Calculated properties

We ran PBEsol ΔSCF on r²SCAN geometries on a vacancy–scandium defect pair (V<sub>O</sub>–Sc<sub>Hf</sub>) in HfZrO<sub>4</sub> (Pc) (polar orthorhombic phase, Hf and Zr in alternate (001) planes, charge +1, on the O site with 2 Hf at 2.04 to 2.13 Å and 1 Zr at 2.17 Å, atom: Sc with 6 O at 2.07 to 2.26 Å, part of the defect) (remark: such values missed their lab check, which had only other elements) and found that its core-level Sc 2p binding-energy shift (relative to Sc on Hf's site at charge -1) is 0.34 eV.